Calculated properties

formula, space group, theory, result
orthorhombic Sc4Pt7Si2, "Pbam, No. 55", DFT (r2SCAN), Pt–Si nearest-neighbor distance 2.38 Å; Sc–Pt nearest-neighbor distance 2.77 Å; Sc–Si nearest-neighbor distance 2.83 Å
RbPuO4, P21/c, DFT (r2SCAN), Pu–O nearest-neighbor distance 1.80 Å; Rb–O nearest-neighbor distance 2.86 Å
tetragonal Ti2Cu4GaAl, "P4/mmm, No. 123", DFT (r2SCAN), Cu–Al nearest-neighbor distance 2.58 Å; Ti–Cu nearest-neighbor distance 2.58 Å; Cu–Ga nearest-neighbor distance 2.59 Å
Cu2AuZn5, Fmmm, DFT (r2SCAN), Cu–Zn nearest-neighbor distance 2.57 Å; closest Zn–Zn contact distance 2.60 Å; Au–Zn nearest-neighbor distance 2.70 Å
Rb3ScV2O8, P-3m1, DFT (r2SCAN), V–O nearest-neighbor distance 1.65 Å; Sc–O nearest-neighbor distance 2.12 Å; Rb–O nearest-neighbor distance 2.74 Å
MoNi4Pd2, P1, DFT (r2SCAN), closest Ni–Ni contact distance 2.45 Å; Mo–Ni nearest-neighbor distance 2.47 Å; Ni–Pd nearest-neighbor distance 2.53 Å
rhombohedral KTl2SbI6, "R3, No. 146", r2SCAN+rVV10, Sb–I nearest-neighbor distance 3.02 Å; K–I nearest-neighbor distance 3.37 Å; Tl–I nearest-neighbor distance 3.47 Å
tetragonal NaAlO2, "P41212, No. 92", DFT (r2SCAN), Al–O nearest-neighbor distance 1.76 Å; Na–O nearest-neighbor distance 2.29 Å
rhombohedral Y3S2, "R-3c, No. 167", DFT (r2SCAN), Y–S nearest-neighbor distance 2.71 Å
tetragonal VMo2Ge, "P42/mmc, No. 131", DFT (r2SCAN), closest V–V contact distance 2.40 Å; closest Mo–Mo contact distance 2.44 Å; Mo–Ge nearest-neighbor distance 2.70 Å
TiNiRhSn, I-4m2, DFT (r2SCAN), Ni–Sn nearest-neighbor distance 2.71 Å; Ti–Ni nearest-neighbor distance 2.71 Å; Ti–Rh nearest-neighbor distance 2.71 Å
rhombohedral Sc3NbAl8, "R3m, No. 160", DFT (r2SCAN), closest Al–Al contact distance 2.61 Å; Sc–Al nearest-neighbor distance 3.04 Å; Nb–Al nearest-neighbor distance 3.06 Å
tetragonal HfRh5P, "P4/mmm, No. 123", DFT (r2SCAN), Rh–P nearest-neighbor distance 2.38 Å; Hf–Rh nearest-neighbor distance 2.76 Å
monoclinic Mo3SeCl7, "Cm, No. 8", r2SCAN+U+rVV10, Mo–Cl nearest-neighbor distance 2.39 Å; Mo–Se nearest-neighbor distance 2.49 Å
Fe2RhPd2Pt, Pmc21, DFT (r2SCAN), Fe–Rh nearest-neighbor distance 2.52 Å; Fe–Pt nearest-neighbor distance 2.57 Å; Fe–Pd nearest-neighbor distance 2.58 Å
orthorhombic SrPtBi, "Pnma, No. 62", r2SCAN+rVV10, Pt–Bi nearest-neighbor distance 2.80 Å; Sr–Pt nearest-neighbor distance 3.24 Å
orthorhombic Mn6CoRu, "Cmmm, No. 65", DFT (r2SCAN), Mn–Co nearest-neighbor distance 2.54 Å; closest Mn–Mn contact distance 2.61 Å; Mn–Ru nearest-neighbor distance 2.61 Å
C18H14N2O4Zn, C2/c, r2SCAN+rVV10, H–C nearest-neighbor distance 1.08 Å; C–O nearest-neighbor distance 1.24 Å; N–C nearest-neighbor distance 1.34 Å; closest C–C contact distance 1.38 Å; Zn–O nearest-neighbor distance 1.95 Å
cubic TiNbFe4, "F-43m, No. 216", DFT (r2SCAN), closest Fe–Fe contact distance 2.42 Å; Nb–Fe nearest-neighbor distance 2.84 Å; Ti–Fe nearest-neighbor distance 2.84 Å
trigonal Ba3ZnPu2O9, "P-3m1, No. 164", r2SCAN+U, Pu–O nearest-neighbor distance 2.09 Å; Zn–O nearest-neighbor distance 2.13 Å; Ba–O nearest-neighbor distance 2.91 Å
orthorhombic Sr2CuUS5, "Cmc21, No. 36", DFT (r2SCAN), Cu–S nearest-neighbor distance 2.27 Å; U–S nearest-neighbor distance 2.53 Å; Sr–S nearest-neighbor distance 2.89 Å
orthorhombic Co2NiGa, "Cmcm, No. 63", DFT (r2SCAN), closest Co–Co contact distance 2.41 Å; Ni–Ga nearest-neighbor distance 2.44 Å
Cs5RbZnCoO5, Cm, r2SCAN+U+rVV10, Co–O nearest-neighbor distance 1.82 Å; Zn–O nearest-neighbor distance 1.88 Å; Cs–O nearest-neighbor distance 2.79 Å; Rb–O nearest-neighbor distance 2.84 Å
triclinic CuSe6Cl2, "P-1, No. 2", r2SCAN+rVV10, Cu–Cl nearest-neighbor distance 2.25 Å; closest Se–Se contact distance 2.34 Å
monoclinic C14H12Cl2CuN4S2, "P21, No. 4", r2SCAN+rVV10, H–Cl nearest-neighbor distance 2.24 Å; Cu–Cl nearest-neighbor distance 2.30 Å
tetragonal Mg3Au2Ge, "P4/mmm, No. 123", DFT (r2SCAN), Mg–Au nearest-neighbor distance 2.83 Å; Mg–Ge nearest-neighbor distance 2.91 Å
monoclinic Fr3IrF6, "C2/m, No. 12", DFT (r2SCAN), Ir–F nearest-neighbor distance 2.02 Å; Fr–F nearest-neighbor distance 2.90 Å
tetragonal NiPdCu2, "P4/mmm, No. 123", DFT (r2SCAN), closest Cu–Cu contact distance 2.58 Å; Ni–Pd nearest-neighbor distance 2.58 Å
tetragonal YRh5InAs2, "P4/mmm, No. 123", DFT (r2SCAN), Rh–As nearest-neighbor distance 2.37 Å; Rh–In nearest-neighbor distance 2.81 Å; closest Rh–Rh contact distance 2.81 Å; Y–Rh nearest-neighbor distance 3.18 Å
Zr3Ti2Al4, C2/m, DFT (r2SCAN), Ti–Al nearest-neighbor distance 2.65 Å; closest Al–Al contact distance 2.66 Å; Zr–Al nearest-neighbor distance 2.93 Å
monoclinic Ga2Te2S, "Cc, No. 9", r2SCAN+rVV10, Ga–S nearest-neighbor distance 2.36 Å; Ga–Te nearest-neighbor distance 2.54 Å
triclinic C28H24N2S2, "P-1, No. 2", r2SCAN+rVV10, C–H nearest-neighbor distance 1.08 Å; C–N nearest-neighbor distance 1.29 Å; closest C–C contact distance 1.38 Å; C–S nearest-neighbor distance 1.76 Å